When a C atom (bonded to H, 2 C and Ru; one of 5 alike) of intact adsorbed RuCpEt(CO)2 on Ru(0001), with a quarter layer of O in hcp hollows (2×2) (coverage 0.99 per nm²) is calculated with PBEsol ΔSCF on r2SCAN+rVV10 geometries (remark: its lab check passed, but had no case like this; at best metastable, as a reacted form is lower), the C 1s XPS peak position on a Fermi-referenced binding-energy scale calibrated with one measured line is 284.83 eV.
We ran HSE06 ΔSCF on r2SCAN+rVV10 geometries on a C atom (in C2H4; bonded to 2 H and C, and to C of the surface) of reacted C2H4 (turned into C3H7 (with CH3 from the slab, on Si)) on amorphous SiO2 with 4.1 Si-CH3 per nm² (coverage 0.69 per nm²) (remark: its lab check passed, but had no case like this; one small patch, and a learned potential made the glass; other products may be lower) and found that its C 1s binding energy (referenced to the vacuum level of the adsorbate-free surface, calibrated to one measured line) is 289.85 eV.
We ran HSE06 ΔSCF on r2SCAN+rVV10 geometries on a C atom (in C2H5S; bonded to 2 H, C and S) of reacted EtSH (split into C2H5S (on La) and H (on O)) on hydroxylated hexagonal La2O3(0001), with 10.0 OH per nm² (coverage 0.83 per nm²) (remark: its lab check passed, but had no case like this; one of several forms of this termination; the surface is metastable, as it has a lower form; other products may be lower; a little less sure, as it converged slowly) and found that its C 1s binding energy (referenced to the vacuum level of the adsorbate-free surface, calibrated to one measured line) is 289.09 eV.
We ran HSE06 ΔSCF on r2SCAN+rVV10 geometries on a C atom (in C2H6N; bonded to 3 H and N; one of 2 alike) of the adsorbed product of the step SiMe3(NMe2) → SiMe3* + NMe2* on TiO2(110) (rutile, clean surface) (coverage 0.87 per nm²) (remark: its lab check passed, but had no case like this; the product may have lower forms) and found that its C 1s binding energy (referenced to the vacuum level of the adsorbate-free surface, calibrated to one measured line) is 291.11 eV.
When a C atom (bonded to 2 H, N and C; C-N 1.43 Å, C-C 1.51 Å) of intact adsorbed SiH3(NEt2) on pristine RuAl(110) (coverage 1.00 per nm²) is calculated with RPBE ΔSCF on r2SCAN+rVV10 geometries (remark: its lab check passed, but had no case like this; at best metastable, as a reacted form is lower), the C 1s XPS peak position on a Fermi-referenced binding-energy scale calibrated with one measured line is 285.36 eV.
When a C atom (bonded to 3 H and Al, and to Si of the surface) of intact adsorbed AlMe2Cl on β-Si3N4 (0001) surface without adsorbates (coverage 0.67 per nm²) is calculated with r2SCAN ΔSCF on r2SCAN+rVV10 geometries (remark: its lab check passed, but had no case like this; the surface is metastable, as it has a lower form; at best metastable, as a reacted form is lower), the C 1s binding energy (referenced to the vacuum level of the adsorbate-free surface, calibrated to one measured line) is 291.16 eV.
When the mean line of the regular C atoms inside the 4H-SiC in a stack of model 3 of the polar SiO2/4H-SiC interfaces is calculated with r2SCAN ΔSCF on HSE06 geometries (remark: one small model of the interface), the C 1s core-level binding energy referenced to the VBM of 4H-SiC and calibrated against one experimental peak is 281.83 eV.
We ran HSE06 ΔSCF on r2SCAN+rVV10 geometries on a C atom (bonded to 3 H and N; one of 2 alike) of intact adsorbed SiMe3(NMe2) on Ge(100)-p(2×2) (clean, buckled dimers) (coverage 0.78 per nm²) (remark: its lab check passed, but had no case like this) and found that its C 1s binding energy (referenced to the vacuum level of the adsorbate-free surface, calibrated to one measured line) is 290.67 eV.
We ran RPBE ΔSCF on r2SCAN+rVV10 geometries on a C atom (bonded to 3 H and C; C-C 1.52 Å) of gaseous N,N'-di-tert-butylacetamidine (HtBu-amd) (isolated molecule) and found that its binding energy E_b of the carbon 1s level with respect to the vacuum level on a scale anchored to one measured peak is 290.50 eV and its C 1s CLS relative to C coordinated to 4 H in an isolated CH4 molecule is -0.34 eV.
We ran PBEsol ΔSCF on r2SCAN+rVV10 geometries on a C atom (in C5H8O2; bonded to H and 2 C) of reacted acetylacetone (enol) (inserted into a surface Si-Si bond) on OH/H-terminated Si(100)-(2×1) (one of each per dimer, all OH on the same side of the dimer row) (coverage 0.85 per nm²) (remark: other products may be lower) and found that its C 1s binding energy (referenced to the vacuum level of the adsorbate-free surface, calibrated to one measured line) is 288.68 eV.
When a C atom (bonded to 3 H and Al; one of 2 alike) of intact adsorbed AlMe2Cl on a-Al2O3 (7.2 OH/nm²) (coverage 0.90 per nm²) is calculated with HSE06 ΔSCF on r2SCAN+rVV10 geometries (remark: its lab check passed, but had no case like this; one small patch, and a learned potential made the glass; the surface is metastable, as it has a lower form; a bond of the surface opens), the C 1s binding energy (referenced to the vacuum level of the adsorbate-free surface, calibrated to one measured line) is 288.50 eV.
When a C atom (in C4H10In; bonded to 2 H, C and In; one of 2 alike) of reacted InEt3 (split into C4H10In (on O) and C2H5 (on In)) on InGaZnO4 (amorphous, bare surface) (coverage 0.86 per nm²) is calculated with HSE06 ΔSCF on r2SCAN+rVV10 geometries (remark: its lab check passed, but had no case like this; one small patch, and a learned potential made the glass; other products may be lower), the C 1s binding energy (referenced to the vacuum level of the adsorbate-free surface, calibrated to one measured line) is 289.74 eV.
When a C atom (bonded to 3 H and C; one of 2 alike) of gaseous propane (C3H8) (isolated molecule) is calculated with r2SCAN ΔSCF on r2SCAN+rVV10 geometries, the binding energy E_b of the carbon 1s level with respect to the vacuum level on a scale anchored to one measured peak is 290.53 eV, the C 1s CLS relative to C coordinated to 4 H in an isolated CH4 molecule is -0.31 eV, the initial-state contribution to the carbon 1s chemical shift from carbon with 4 bonded hydrogen neighbours in CH4 vapour is 0.15 eV and the C 1s final-state shift (screening part only) vs. C bonded to 4 H in CH4(g) is -0.46 eV.
When a C atom (bonded to 3 H and N; C-N 1.49 Å) of intact adsorbed SiMe3(NMe2) on bare, unpassivated (-111) surface of the monoclinic polymorph of HfO2 (coverage 0.76 per nm²) is calculated with PBEsol ΔSCF on r2SCAN+rVV10 geometries (remark: its lab check passed, but had no case like this), the C 1s binding energy (referenced to the vacuum level of the adsorbate-free surface, calibrated to one measured line) is 290.72 eV.
We ran PBEsol ΔSCF on r2SCAN+rVV10 geometries on a C atom (in C3H9Si; bonded to 3 H and Si; one of 3 alike) of the adsorbed product of the step O-H* + SiMe3(NMe2) → O-SiMe3* + HNMe2 on hydroxylated bixbyite In2O3(111) surface with 3.4 bridging OH groups per nm² (coverage 0.56 per nm²) (remark: its lab check passed, but had no case like this; the product may have lower forms) and found that its C 1s binding energy (referenced to the vacuum level of the adsorbate-free surface, calibrated to one measured line) is 288.48 eV.
We ran PBEsol ΔSCF on r2SCAN+rVV10 geometries on a C atom (bonded to 2 H, C and Cu) of gaseous (hexafluoroacetylacetonato)(vinyltrimethylsilane)copper (Cu(hfac)(vtms)) (isolated molecule) (remark: its lab check passed, but lacked some of these elements) and found that its binding energy E_b of the carbon 1s level with respect to the vacuum level on a scale anchored to one measured peak is 290.70 eV and its C 1s CLS relative to C coordinated to 4 H in an isolated CH4 molecule is -0.13 eV.
We ran r2SCAN ΔSCF on r2SCAN+rVV10 geometries on a C atom (in C8H21N2Si; bonded to 3 H and C; one of 6 alike) of reacted SiH2(NHtBu)2 (split into C8H21N2Si (on Si and Ti) and H (on Si)) on bare C54-TiSi2(001) (coverage 0.64 per nm²) (remark: its lab check passed, but had no case like this; the thin slab distorts; the surface is metastable, as it has a lower form; other products may be lower; the hole is probably overscreened in this small cell) and found that its C 1s XPS peak position on a Fermi-referenced binding-energy scale calibrated with one measured line is 285.32 eV.
We ran PBEsol ΔSCF on r2SCAN+rVV10 geometries on a C atom (bonded to 3 H and Si; one of 2 alike) of intact adsorbed SiMe2(NMe2)2 on adsorbate-free (111) surface of CoSi2 with Si/Co/Si as its top three atomic layers (coverage 0.91 per nm²) (remark: its lab check passed, but had no case like this; the hole is probably overscreened in this small cell) and found that its C 1s XPS peak position on a Fermi-referenced binding-energy scale calibrated with one measured line is 284.95 eV.
When a C atom (in CH3; bonded to 3 H, and to Si of the surface; 1.5 Å above the adsorbate-free surface's top heavy atom) of reacted GaMe3 (split into CH3Ga (on Ni and Si) and 2 × CH3 (on Si)) on bare Pnma-NiSi(010) (shortest cell edge along b) (coverage 0.89 per nm²) is calculated with RPBE ΔSCF on r2SCAN+rVV10 geometries (remark: its lab check passed, but had no case like this; the thin slab distorts; the surface is metastable, as it has a lower form; other products may be lower), the C 1s XPS peak position on a Fermi-referenced binding-energy scale calibrated with one measured line is 283.74 eV.
When a C atom (in C3H9Si; bonded to 3 H and Si; one of 3 alike) of the adsorbed product of the step SiMe3(NMe2) → SiMe3* + NMe2* on β-Ga2O3 (010) surface without adsorbates (coverage 0.73 per nm²) is calculated with HSE06 ΔSCF on r2SCAN+rVV10 geometries (remark: its lab check passed, but had no case like this; the surface is metastable, as it has a lower form; the product may have lower forms), the C 1s binding energy (referenced to the vacuum level of the adsorbate-free surface, calibrated to one measured line) is 289.97 eV.
We ran RPBE ΔSCF on r2SCAN+rVV10 geometries on a C atom (in CH3; bonded to 3 H, and to Ir of the surface) of the adsorbed product of the step NMe2* → NMe* + CH3* (earlier: NMe2 is adsorbed alone) on bare Ir(111) (coverage 0.98 per nm²) (remark: its lab check passed, but had no case like this; the product may have lower forms) and found that its C 1s XPS peak position on a Fermi-referenced binding-energy scale calibrated with one measured line is 282.83 eV.
We ran PBEsol ΔSCF on r2SCAN+rVV10 geometries on a C atom (in C4H10Ga; bonded to 2 H, C and Ga; one of 2 alike) of reacted GaEt3 (split into C4H10Ga (on O) and C2H5 (on Mo)) on Mo(110) with half a monolayer of O adsorbed at three-fold hollows in a (2×1) pattern (coverage 0.89 per nm²) (remark: its lab check passed, but had no case like this; other products may be lower) and found that its C 1s XPS peak position on a Fermi-referenced binding-energy scale calibrated with one measured line is 284.08 eV.
When a C atom (bonded to H, N and 2 C; one of 2 alike) of gaseous (di-sec-butylamino)silane (SiH3(NsBu2)) (isolated molecule) is calculated with HSE06 ΔSCF on r2SCAN+rVV10 geometries, the binding energy E_b of the carbon 1s level with respect to the vacuum level on a scale anchored to one measured peak is 291.20 eV and the C 1s CLS relative to C coordinated to 4 H in an isolated CH4 molecule is 0.36 eV.
When a C atom (in C2H6Si; bonded to 3 H and Si; one of 2 alike) of reacted SiMe3Cl (split into C2H6Si (on Rh), CH3 (on Rh) and Cl (on Rh)) on bare Rh(111) (coverage 1.01 per nm²) is calculated with RPBE ΔSCF on r2SCAN+rVV10 geometries (remark: its lab check passed, but had no case like this; other products may be lower), the C 1s XPS peak position on a Fermi-referenced binding-energy scale calibrated with one measured line is 283.57 eV.